First-principles data

We ran PBE0-D3(BJ)/SMD//B3LYP-D4 with 12 explicit outer waters on the aqueous equilibrium [Hg(SO4)(H2O)5] + SO4²⁻ ⇌ [Hg(SO4)2(H2O)4]²⁻ + H2O (ligand, in any protonation state: sulfate) (remark: the same calculation in ωB97M-V/SMD missed its lab check; the method's mean absolute error on like measurements is 3.3 log units) and found that its log10 of the stability constant at 25 °C is 1.6.
When the reaction Rh(CH2CHCHCH2)(Cp)* → Rh(CH2CHCHCH)(Cp)* + H* on Rh(111) precovered with 1.9 (Cp) per nm² (in-plane cell area 1.57 nm²) is calculated with r2SCAN+rVV10//rev-vdW-DF2 (remark: the same calculation in rev-vdW-DF2 missed its lab check on clean surfaces' barriers; an adsorbate's ring lies on the surface, and has nearly left its metal; an adsorbed state may be short-lived; the slab's lower magnetic state isn't used), the barrier height from the adsorbed reactant to the transition state is 0.52 eV.
When the reaction cyclo[C(CH3)(SiCl3)CHCHCHCH]* → (MeCp)* + SiCl3* on Si-terminated ZrSi2(021) (axes c < a < b) is calculated with harmonic transition-state theory on RPBE//rev-vdW-DF2 (remark: further bonds break past the saddle; the reactant is unbound in this method, so this means little), the log10 k_fwd (s⁻¹) at 200 °C is 2.3, the log10 k_fwd (s⁻¹) at 300 °C is 4.5 and the log10 k_fwd (s⁻¹) at 400 °C is 6.0.
We ran r2SCAN on Ru substitutional for Cu at the θ-CuAl₂ (211) twin boundary (preferred segregation site, areal solute density 1/0.74 nm⁻²) and found that its nearest Al neighbor distance of the Ru solute is 2.44 Å, its nearest Cu neighbor distance of the Ru solute is 2.52 Å and its Voronoi cell volume of the Ru solute is 11.9 Å³.
We ran PBEsol on HSE06 geometries on Sc incorporated on the Si sublattice next to F incorporated on the C sublattice in 4H-SiC (4H polytype, charge +1, spin 1/2, on the hexagonal site of C and the quasi-cubic site of Si, about Cs symmetry, nucleus: C with 4 Si at 1.85 to 1.91 Å and 1 Sc at 2.94 Å, 1.85 Å from the atom with the most spin) and found that its isotropic ¹³C hyperfine coupling constant is 19.5 MHz, its dipolar ¹³C hyperfine coupling constant T (A∥ = a_iso + 2T) is 6.70 MHz and its Voronoi spin population of the atom is 0.070 electrons.
When V_Ga near the interface of pseudomorphic Al₀.₅Ga₀.₅N on GaN(0001) (in GaN, 1.6 Å from interface 2 (GaN (000-1), N face, against Al₀.₅Ga₀.₅N), 4 N neighbours) is calculated with HISS (remark: one site in one model; the defect moves or rebonds away from this site; not converged with the cell's size; the same calculation in HSE06 missed its lab check), the E(+4/+3) − EV, with EV of GaN is 0.44 eV and the E(+3/0) − EV, with EV of GaN is 1.02 eV.
We ran r2SCAN on HSE06 geometries on Si on C's site next to a vacancy of C in C (space group Fd-3m) (charge 0, spin 1, about D3d symmetry, nucleus: Si with 6 C at 1.98 to 1.99 Å, part of the defect, 1.98 Å from the atom with the most spin) (remark: the isotropic part lacks core polarization) and found that its A_iso(²⁹Si) is 75.2 MHz and its A_dip(²⁹Si) (A∥ = A_iso + 2A_dip) is -1.19 MHz.
When a Zn atom (bonded to 4 O; 3.44 Å from the defect) at an O vacancy holding one H (charge -1; as H on metal; the missing O was bonded to 3 Ga; nearest metals Ga at 1.5 Å, Ga at 2.0 Å, Zn at 2.7 Å, Ga at 2.8 Å and Zn at 3.4 Å) in amorphous Ga-Zn-O with Ga:Zn = 2:1 is calculated with HSE06 on r2SCAN geometries (remark: such values missed their lab check; a learned potential made the glass; metals trap two of the electrons), the nuclear quadrupole coupling constant C_Q of ⁶⁷Zn is -30.2 MHz.